DFT results

Calculations on the initial uptake of HfCl4 after the inhibitor (dimethylamino)trimethylsilane (100 Pa; a layer with a one-molecule gap in each cell wherever it stays) on clean Co(0001) vs. amorphous SiO2 with 4.1 OH/nm² (precursor at 10 Pa) with transition-state theory on r2SCAN+rVV10 (no better than guessing on published processes) (remark: this method missed its lab check on sticking probabilities; first steps on ideal surfaces, not a film's selectivity; one patch of a glass that a learned potential made; the slab has a lower form; this approach missed its lab check on selectivity; uptake on Co(0001) may be too high; uptake on SiO2 may be too high) yield a log10 of the uptake rate on Co(0001) over that on SiO2 (150 °C) of 1.5 and a log10 of the uptake rate on Co(0001) over that on SiO2 (250 °C) of 2.0.